DFT results

At the PBE+U level, EuGaRh2 in P6_3/mmc shows a net spin moment of 1.75 μB per atom.
At the DFT (PBE) level, Mo3Nb in R-3m shows a N(E) within ~0.2 eV of E_F of 0.507 states/eV per atom and an average Fermi velocity of 7.230 10⁵ m/s.